hexagonal WC (tungsten carbide) (P-6m2, no. 187), Rh impurity, rich limits set by the pure elements or spontaneous vacancies, ignoring other compounds | RPBE on r2SCAN geometries (remark: the same calculation in r2SCAN missed its lab check) | Q (V_W mechanism, equilibrium, W-rich, from the most stable site): 9.28 eV | C-rich equilibrium activation enthalpy of diffusion via V_W, with its most stable site as the zero of energy: 8.87 eV